Computed values

Task: estimate the LDA result for 50 cat.% Zr-doped tetragonal HfO2 (P42/nmc), dopants filling adjacent cation planes in turn normal to the polar-phase c axis (fully relaxed Hf16Zr16O64 supercell) (remark: the same calculation in r2SCAN+rVV10 missed its lab check; functionals disagree widely).
Answer: mean static k value at fixed strain 46.6, smallest principal static relative permittivity, strain-clamped 19.1, intermediate principal static dielectric constant (strain-clamped) 59.3 and largest principal low-frequency dielectric constant, clamped (fixed strain) 61.2